At the HSEsol level, the (0 0 1) SnF3 surface (Fm-3m) (d_slab = 13.0 Å) shows an ionization potential of 8.5 eV.